* CH3-functionalized a-SiO2 with 4.1 Si-CH3 sites per nm², C atom (in CH2O2; bonded to H and 2 O, and to C of the surface) of reacted HCOOH (turned into C2H5O2 (with CH3 from the slab, on Si)), coverage 0.69 per nm²: r2SCAN on r2SCAN+rVV10 geometries (remark: one small patch, and a learned potential made the glass; other products may be lower) Bader charge of C (ground state) 1.05 e, Bader charge of C (with the core hole, counting its charge) -0.06 e, adsorbate's gain of Bader electrons with the core hole (which overstates the charge transfer) 0.67